DFT results

monoclinic ZrO2 [P21/c], Sr on Zr's site next to interstitial H, in its lowest form at each charge by HSE06 (remark: not checked against measurements) -> minimum principal component of the elastic dipole tensor, charge state -1, Fermi level at the valence band maximum (positive for expansion) 16.0 eV, middle eigenvalue of the elastic dipole tensor, charge state -1, E_F at the valence band maximum (positive for lattice expansion) 20.6 eV, maximum principal elastic dipole, charge -1, E_F − E_VBM = 0 (positive for expansion) 25.8 eV